Compound & Space group & Case & Theory & Remark & Result \\
\hline
half-Heusler CoNbGe & - & - & r2SCAN & - & energy of formation -0.52 eV/atom \\
Rb5Mn2O8(O2)2 & P-1 & - & r2SCAN & - & volume 18.3 Å³/atom \\
Y$_{2}$Ba$_{2}$Si$_{2}$O$_{9}$ & P2$_{1}$/c & - & r²SCAN0 & - & volume 15.2 Å³/atom \\
Al2TeO6 & P42/mnm & neutral O vacancy & r²SCAN with the RPA's correction & - & energy of a vacancy of O with the RPA's correction 3.60 eV \\
GdYBi22As8Te24 & P1 & - & r²SCAN+rVV10 & the magnetic order is undecided & largest atomic moment 7.02 μB; magnetisation 0.04 T; lead of parallel spins over the best other order -1 meV per magnetic atom \\
V$_{3}$O & C2/m & no spin & r2SCAN & - & volume 11.1 Å³/atom \\
Hf$_{2}$AgTe$_{4}$ & Pm & - & r²SCAN+rVV10 & - & net moment 0.00 μB/atom \\
NiWP$_{6}$ & C2/m & - & r2SCAN & - & largest atomic moment 0.60 μB; magnetisation 0.00 T; size of the spin polarisation at Fermi level 0.00 %; lead of parallel spins over the best other order -17 meV per magnetic atom \\
BaSrMg4N4 & P-3m1, trigonal & - & r2SCAN & - & energy of formation -0.81 eV/atom \\
Pd$_{15}$CaNa$_{4}$ & P4/mmm & - & BEEF-vdW & - & net moment 0.00 μB/atom \\
Fe3Si & P63/mmc & (10-10) surface, slab: large & learned potential, on a structure that it relaxed and DFT didn't & - & adsorption energy of COOH by a learned potential, on a structure that it relaxed and DFT didn't -0.65 eV; adsorption energy of HCOO by a learned potential, on a structure that it relaxed and DFT didn't -1.46 eV; adsorption energy of COOH less that of HCOO by a learned potential, on a structure that it relaxed and DFT didn't 0.81 eV \\
La$_{2}$KSbTe$_{2}$ & P$\bar{3}$m1 & - & the study of doping limits (r²SCAN+rVV10, against HSE06's band edges) & - & p-type doping limit above the valence-band top 0.37 eV; n-type doping limit below the conduction-band bottom -0.55 eV \\